Computed values

Task: estimate the DFT-r2SCAN result for neutral Li_{i} in Sc2CrSbO8 (Cmmm) (24-atom cell).
Answer: net spin moment of the cell 3 μB and largest spin moment on one atom 1.429 μB

Q: What does DFT-r2SCAN give for Nb4ReMo (P2/m)?
A: The density of states within about 0.4 eV of the Fermi level is 0.624 states/eV per atom.

Task: estimate the MS-PBEl result for ordered Sr1.75Ca0.25Sb0.5As0.5 (C2) (middle pair).
Answer: density of states within about 0.4 eV of the Fermi level 0.460 states/eV per atom

Task: estimate the DFT-HSE06 result for Ge2Si5C(010) surface (Cm) (7.3 Å film).
Answer: electron affinity 4.20 eV

Q: What does DFT-r2SCAN give for BaSrPtZn(11-20) surface (R3m) (8.9 Å film)?
A: The density of states within about 0.2 eV of the Fermi level is 0.487 states/eV per atom.

Q: What does mBEEF give for the (100) surface of CuZrF6 (C2/m) (8.6 Å film)?
A: The calculated band gap is 0.43 eV.

Q: What does BEEF-vdW give for a neutral Ag interstitial in Sr2CaAg2 (P4/mbm) (30-atom cell, from the pure elements) (remark: doubtful: it includes the strain energy of another functional's geometry)?
A: The formation energy is 0.39 eV.

Q: What does DFT-HSE06 give for PtAuAgZn(110) surface (P4mm) (6.1 Å film) (remark: doubtful: it includes the strain energy of another functional's geometry)?
A: The surface energy is 1.20 J/m2.

Task: estimate the DFT-HSE06 result for Sn3Ge2Si (Cm).
Answer: calculated smallest direct gap 0.395 eV

Task: estimate the MS2 result for BeAs2(100) surface (P21/c) (8.4 Å film).
Answer: electron affinity 3.83 eV

Q: What does DFT-HSE06 give for Zn_{Al} in G-phase MnAl12 (1 in 24)?
A: The density of states within about 0.4 eV of the Fermi level is 0.243 states/eV per atom.

Task: estimate the DFT-r2SCAN result for Bi substituting for Ge (site 2 of 3) in SnGeSe2 (P3m1) (1 in 9).
Answer: lattice constant a 4.053 Å, lattice constant c 22.00 Å, mean distance from the doped site to its 6 nearest neighbours 2.986 Å and change in volume per atom 1.126 %